Computed values

According to r2SCAN+rVV10, orthorhombic Pb<sub>3</sub>CuO<sub>4</sub> (Cmcm, No. 63) has an electron effective mass of 1.50 m_0.
At the r²SCAN level, orthorhombic RaCu<sub>3</sub>O<sub>4</sub> (Cmmm, No. 65) shows an electron effective mass of 1.10 m_0.
According to r²SCAN, trigonal Cs<sub>3</sub>BiV<sub>2</sub>O<sub>8</sub> (P-3m1, No. 164) has an electron effective mass of 6.70 m_0.
According to r2SCAN+rVV10, triclinic C<sub>17</sub>H<sub>10</sub>ClN<sub>3</sub>O<sub>2</sub> (P-1, No. 2) has an electron effective mass of 5.30 m_0.
According to r²SCAN, Fr2KCmF6 (I4/m) has an electron effective mass of 0.42 m_0.
At the r²SCAN level, monoclinic LiLa(CN<sub>2</sub>)<sub>2</sub> (P2<sub>1</sub>/m, No. 11) shows an electron effective mass of 3.30 m_0.